cubic BaSrLaRuO6 (F-43m); PBEsol (remark: not the ground state); largest local magnetic moment (spin contribution) 1.942 μ_B
monoclinic RbCaVI2Cl4 (C2), spins alternating (110) planes; PBEsol; largest local magnetic moment (spin contribution) 1.849 μ_B; relative energy vs. FM start 5.07 meV per V atom
Y3CoGaS7 (P63), spins alternating (0001) planes; HSE06; largest local magnetic moment (spin contribution) 1.874 μ_B
HgCoC4N4Se4 (I-4), +1.6% biaxial strain in the (001) plane; WC; largest local magnetic moment (spin contribution) 2.400 μ_B
NaCrHfTe4 (Cm), spins ferromagnetic; HISS; largest local magnetic moment (spin contribution) 3.518 μ_B
RbCrSe2 (R-3m), spins parallel; PBEsol+U; largest local magnetic moment (spin contribution) 3.209 μ_B
rhombohedral Na2HgMnCl6 (R3); PBEsol+SOC; largest local magnetic moment (spin contribution) 4.355 μ_B; max. abs. orbital moment on a single atom 0.002 μ_B
trigonal Eu2H3Cl (P-3m1), +0.8% biaxial strain in the (0001) plane; GAM; largest local magnetic moment (spin contribution) 6.763 μ_B; ΔE vs. the undeformed cell 0.382 meV/atom; average in-plane stress (σxx + σyy)/2 (tensile > 0) 0.705 GPa
orthorhombic UO2Br (Cmcm), +1.6% uniaxial strain along [100]; r²SCAN+D3(BJ); largest local magnetic moment (spin contribution) 0.878 μ_B; ΔE vs. the undeformed cell 5.903 meV/atom; uniaxial stress σ (positive in tension) 5.580 GPa
triclinic C6H8Cl6Cu2N4 (P-1), -2.4% biaxial strain in the (001) plane; M11 (remark: not the ground state); largest local magnetic moment (spin contribution) 0.743 μ_B
tetragonal LaCoAs (I41md), on the lattice of LaPtAs; HSE06; largest local magnetic moment (spin contribution) 1.752 μ_B
monoclinic NaCuMnSe2 (Cm); PBEsol; largest local magnetic moment (spin contribution) 3.815 μ_B
monoclinic Cr2Br7Cl (Cm), on the lattice of Mo2Br7Cl; HSE06; largest local magnetic moment (spin contribution) 3.006 μ_B
BaIrPtO6 (P312); HSE06; largest local magnetic moment (spin contribution) 1.467 μ_B
cubic Gd3In5O12 (Ia-3d); r2SCAN; largest local magnetic moment (spin contribution) 6.954 μ_B; Hill-averaged Poisson ratio 0.322; longitudinal wave velocity of the polycrystalline aggregate 5.435 km s⁻¹; speed of sound (shear waves, polycrystal) 2.785 km s⁻¹; Debye characteristic temperature from elastic data 385.2 K
trigonal PbMn2Cl6 (P-31m); revTPSS; largest local magnetic moment (spin contribution) 4.497 μ_B